{"compound": "Ga₁₅RuSi₁₆O₄₈", "space_group": "#8", "system": "(1 1 1)-oriented surface", "method": "r²SCAN", "surface energy σ [J m-2]": 1.20}
{"compound": "Na₃U₄O₁₂", "space_group": "#204", "system": "(1 1 0)-oriented surface", "method": "r²SCAN", "surface energy σ [J m-2]": 0.94}
{"compound": "ThAu2Al2", "space_group": "P4/nmm", "system": "(100) surface", "method": "r²SCAN", "surface energy σ [J m-2]": 1.47}
{"compound": "GeTe2", "space_group": "P-3m1", "system": "(01-11) surface", "method": "r2SCAN+rVV10", "surface energy σ [J m-2]": 0.35}